CCrN4Zr4 (space group Imm2, #44) by MACE-MPA-0 (machine-learned potential) -> arithmetic mean of the Voigt and Reuss shear moduli 129.5 GPa, Hill-averaged Young's modulus 327.0 GPa, isotropic Poisson ratio (VRH) 0.262, longitudinal sound velocity vl (polycrystalline) 7.647 km s⁻¹, isotropic aggregate VS 4.341 km s⁻¹, θD from the mean sound velocity 632.7 K
BaIPb (space group R-3m, #166) by SevenNet-0+D3(BJ) (machine-learned potential) -> arithmetic mean of the Voigt and Reuss shear moduli 7.28 GPa, Hill-averaged Young's modulus 18.93 GPa, C11 45.08 GPa, C12 26.79 GPa, C13 7.11 GPa, C33 11.76 GPa
AuCo3N (space group P-4m2, #115) by SevenNet-0 (machine-learned potential) (remark: not the ground state) -> arithmetic mean of the Voigt and Reuss shear moduli 52.32 GPa, Hill-averaged Young's modulus 139.8 GPa, highest phonon frequency at q = 0 for the cell used in the calculation 378.2 cm-1, isotropic Poisson ratio (VRH) 0.336, longitudinal sound velocity vl (polycrystalline) 4.264 km s⁻¹, isotropic aggregate VS 2.119 km s⁻¹
SrLiP (space group P63/mmc), on the lattice of SrLiAs by optPBE-vdW -> arithmetic mean of the Voigt and Reuss shear moduli 30.50 GPa, Hill-averaged Young's modulus 70.01 GPa, C11 79.56 GPa, C12 14.25 GPa, C13 13.39 GPa
Cu9GeZn2 (space group P4/mmm, #123) by MACE-MPA-0 (machine-learned potential) -> arithmetic mean of the Voigt and Reuss shear moduli 39.11 GPa, Hill-averaged Young's modulus 105.8 GPa, C11 146.4 GPa, C12 105.9 GPa, C13 109.7 GPa, C33 139.0 GPa
GePb3Sn4 (space group P3m1, #156) by MACE-MPA-0 (machine-learned potential) -> arithmetic mean of the Voigt and Reuss shear moduli 10.29 GPa, Hill-averaged Young's modulus 27.98 GPa, C11 46.42 GPa, C12 26.84 GPa, C13 25.42 GPa, C33 50.83 GPa
KLiCdSe2 (space group C2/m) by SevenNet-0 (machine-learned potential) -> arithmetic mean of the Voigt and Reuss shear moduli 9.51 GPa, Hill-averaged Young's modulus 25.06 GPa, isotropic Poisson ratio (VRH) 0.317, longitudinal sound velocity vl (polycrystalline) 3.124 km s⁻¹, isotropic aggregate VS 1.617 km s⁻¹, θD from the mean sound velocity 175.6 K
Cd2SeTe (space group R3m, #160), with the lattice vectors of Hg2SeTe by PET-OMat-S (machine-learned potential) -> arithmetic mean of the Voigt and Reuss shear moduli 14.62 GPa, Hill-averaged Young's modulus 38.42 GPa, C11 56.96 GPa, C12 23.97 GPa, C13 21.40 GPa, C33 61.94 GPa
Cr2Hg4Rh3Ru3 (space group Pmmm, #47) by MACE-MPA-0 (machine-learned potential) -> arithmetic mean of the Voigt and Reuss shear moduli 50.10 GPa, Hill-averaged Young's modulus 135.1 GPa, isotropic Poisson ratio (VRH) 0.348, longitudinal sound velocity vl (polycrystalline) 4.055 km s⁻¹, isotropic aggregate VS 1.955 km s⁻¹, θD from the mean sound velocity 259.5 K
Ba3La6CoRu2 (space group P-31m) by MACE-MPA-0 (machine-learned potential) -> arithmetic mean of the Voigt and Reuss shear moduli 9.40 GPa, Hill-averaged Young's modulus 24.77 GPa, C11 44.73 GPa, C12 22.18 GPa, C13 13.14 GPa, C33 27.31 GPa
Pd5Pt4 (space group C2/m, #12) by PET-OMAD-S (machine-learned potential) -> arithmetic mean of the Voigt and Reuss shear moduli 48.62 GPa, Hill-averaged Young's modulus 136.5 GPa, isotropic Poisson ratio (VRH) 0.403, longitudinal sound velocity vl (polycrystalline) 4.265 km s⁻¹, isotropic aggregate VS 1.717 km s⁻¹, θD from the mean sound velocity 236.4 K
BaMgAg2Al (space group I-4m2) by MACE-MPA-0 (machine-learned potential) -> arithmetic mean of the Voigt and Reuss shear moduli 15.04 GPa, Hill-averaged Young's modulus 39.51 GPa, C11 53.04 GPa, C12 22.13 GPa, C13 29.93 GPa, C33 47.86 GPa
FeNi5 (space group Cmmm, #65) by EAM (force field) -> arithmetic mean of the Voigt and Reuss shear moduli 75.20 GPa, Hill-averaged Young's modulus 196.1 GPa, isotropic Poisson ratio (VRH) 0.304, longitudinal sound velocity vl (polycrystalline) 5.516 km s⁻¹, isotropic aggregate VS 2.928 km s⁻¹, θD from the mean sound velocity 437.8 K
Al2Co2FeIrTi2 (space group P-4m2, #115) by SevenNet-l3i5 (machine-learned potential) -> arithmetic mean of the Voigt and Reuss shear moduli 69.26 GPa, Hill-averaged Young's modulus 187.3 GPa, C11 305.4 GPa, C12 135.2 GPa, C13 176.2 GPa, C33 323.2 GPa
Ca2Sb2O7 (space group P21) by GGA-PBEsol -> arithmetic mean of the Voigt and Reuss shear moduli 44.75 GPa, Hill-averaged Young's modulus 117.6 GPa, isotropic Poisson ratio (VRH) 0.314, longitudinal sound velocity vl (polycrystalline) 5.681 km s⁻¹, isotropic aggregate VS 2.956 km s⁻¹, θD from the mean sound velocity 420.5 K
CS2 (space group Pa-3, #205) by PET-OMat-S+D3(BJ) (machine-learned potential) -> arithmetic mean of the Voigt and Reuss shear moduli 2.53 GPa, Hill-averaged Young's modulus 6.68 GPa, C11 8.49 GPa, C12 5.00 GPa, C44 3.25 GPa, isotropic Poisson ratio (VRH) 0.319
Ag6Au2Bi (space group Immm, #71) by PET-OMAD-S (machine-learned potential) -> arithmetic mean of the Voigt and Reuss shear moduli 24.00 GPa, Hill-averaged Young's modulus 66.88 GPa, isotropic Poisson ratio (VRH) 0.393, longitudinal sound velocity vl (polycrystalline) 3.270 km s⁻¹, isotropic aggregate VS 1.371 km s⁻¹, θD from the mean sound velocity 175.9 K
BaO8Se2Sr (space group P-3m1, #164) by GGA-PBEsol -> arithmetic mean of the Voigt and Reuss shear moduli 15.66 GPa, Hill-averaged Young's modulus 42.37 GPa, C11 73.42 GPa, C12 40.01 GPa, C13 33.28 GPa
lakargiite (CaO3Zr) by rigid-ion Morse (force field) -> arithmetic mean of the Voigt and Reuss shear moduli 95.35 GPa, Hill-averaged Young's modulus 242.2 GPa, isotropic Poisson ratio (VRH) 0.270, longitudinal sound velocity vl (polycrystalline) 8.107 km s⁻¹, isotropic aggregate VS 4.548 km s⁻¹, θD from the mean sound velocity 642.2 K; vs observed: Young's modulus 180 GPa (ceramic)
Lu2O5Sr3Te (space group P4/mmm, #123) by SevenNet-l3i5 (machine-learned potential) -> arithmetic mean of the Voigt and Reuss shear moduli 31.56 GPa, Hill-averaged Young's modulus 83.50 GPa, C11 147.4 GPa, C12 95.24 GPa, C13 42.87 GPa, C33 93.90 GPa
CdHgSe4Ti (space group I-4, #82) by PET-MAD-S 1.6 (machine-learned potential) -> arithmetic mean of the Voigt and Reuss shear moduli 12.97 GPa, Hill-averaged Young's modulus 33.72 GPa, C11 41.57 GPa, C12 24.66 GPa, C13 21.31 GPa, C33 36.66 GPa
Pd4Ni3Sn2 (space group C2/m) by PET-OMat-S (machine-learned potential) -> arithmetic mean of the Voigt and Reuss shear moduli 43.58 GPa, Hill-averaged Young's modulus 119.6 GPa, isotropic Poisson ratio (VRH) 0.372, longitudinal sound velocity vl (polycrystalline) 4.529 km s⁻¹, isotropic aggregate VS 2.044 km s⁻¹, θD from the mean sound velocity 279.3 K
NiPt6Ru (space group P4/mmm, #123), with the lattice vectors of RuIr6Ni by SevenNet-0 (machine-learned potential) -> arithmetic mean of the Voigt and Reuss shear moduli 71.12 GPa, Hill-averaged Young's modulus 199.3 GPa, C11 375.8 GPa, C12 313.0 GPa, C13 317.9 GPa, C33 385.5 GPa
CdTe5Zn4 (space group R-3m, #166) by PET-OMAD-S (machine-learned potential) -> arithmetic mean of the Voigt and Reuss shear moduli 19.17 GPa, Hill-averaged Young's modulus 51.66 GPa, C11 78.13 GPa, C12 44.61 GPa, C13 45.39 GPa, C33 80.64 GPa